{"compound": "CuAuGa₂O₄", "space_group": "No. 187", "system": "vacancy on the Ga sublattice (V_Ga), at the allowed chemical potentials that minimize its formation energy", "method": "r²SCAN with HSE06 band edges", "formation energy ΔEf with the Fermi level at the center of the bandgap [eV]": 2.16}
{"compound": "ZrSi₂O₆", "space_group": "No. 15", "system": "Si interstitial (Siᵢ), at the allowed chemical potentials that minimize its formation energy", "method": "r²SCAN with HSE06 band edges", "formation energy in the -2 charge state with the Fermi level at the valence band maximum [eV]": 15.91}